Ge4Si (I-4m2), neutral Ge vacancy (site 1 of 5), 50-atom cell, Si-rich | PBEsol | formation energy 3.34 eV
GaInO₃ (R32), In_{Ga}×, relative to the pure elements, supercell of 40 atoms | PET-OMat-S (machine-learned potential) | formation energy 0.65 eV
Cd₃Hg₃S₂Se₄ (P3m1), V_{Hg}× (site 2 of 3), relative to the pure elements, supercell of 36 atoms | MACE-MPA-0+D3(BJ) (machine-learned potential) | formation energy 1.41 eV
Cs2Ge2Cl3Br3 (Cm), neutral Cl vacancy (1-fold site), 30-atom cell, from the pure elements | PBE (remark: doubtful: it includes the strain energy of another functional's geometry) | formation energy 2.73 eV
Tl (P63/mmc), neutral B interstitial, under -1% of biaxial strain in the (0001) plane, 36-atom cell, from the pure elements | PBE | formation energy 2.78 eV
Bi₂O₂Se (I4/mmm), V_{O}×, relative to the pure elements, supercell of 25 atoms | MACE-MPA-0+D3(BJ) (machine-learned potential) | formation energy 3.36 eV
SnSi3CGe3 (P3m1), neutral Ge-on-Sn antisite, 32-atom cell, from the pure elements | PBEsol | formation energy 0.50 eV
Hf₂N₆NbTa₃ (P6̄m2), Ta_{Hf}×, relative to the pure elements, supercell of 48 atoms | PBEsol (remark: doubtful) | formation energy 1.14 eV